Simulation summary

Crystal & System & Method & Remark & Bader charge Q$_{B}$ (reacting Si, TS) [e] & Bader charge Q$_{B}$ (reacting F, TS) [e] \\
\hline
α-quartz SiO2(10-10) with 7.6 vicinal silanols per nm² & etch step (*O)3Si(OH) + HF(g) + H2O(g) → (*O)2SiF(OH) + *OH + H2O(g) (HF breaking the Si-O back bond, with H2O as the proton's relay), 1.31 nm² cell & r2SCAN+rVV10 & charges from the smooth valence density & 3.26 & -0.85 \\